Within PET-OMAD-S (machine-learned potential), CsLuRuH<sub>6</sub> in F-43m, cubic is found to have a formation energy from the elements of -0.10 eV atom⁻¹.

Hf<sub>3</sub>MoIr<sub>2</sub> in Cmmm, orthorhombic was studied in PET-MAD-S 1.6 (machine-learned potential), where its formation energy from the elements equals -0.77 eV atom⁻¹.

Y<sub>2</sub>MoO<sub>2</sub> in I4/mmm, tetragonal was studied in r2SCAN meta-GGA (remark: not the ground state), where its formation energy from the elements equals -1.95 eV atom⁻¹.

SrGaBS4 in P4/nbm was studied in r2SCAN meta-GGA, where its formation energy from the elements equals -1.23 eV atom⁻¹.

Within DFT (PBEsol), Ca<sub>2</sub>Rh<sub>3</sub> in Immm, orthorhombic is found to have a formation energy from the elements of -0.26 eV atom⁻¹.

Within r2SCAN meta-GGA, Hf3ZrN2 in Amm2 is found to have a formation energy from the elements of -1.36 eV atom⁻¹.

Within MACE-MPA-0 (machine-learned potential), LaNiCuSi<sub>2</sub> in I-4m2, tetragonal is found to have a formation energy from the elements of -0.68 eV atom⁻¹.

Mg3Cd2HgS6 in P3m1 was studied in PET-OMat-S (machine-learned potential), where its formation energy from the elements equals -0.94 eV atom⁻¹.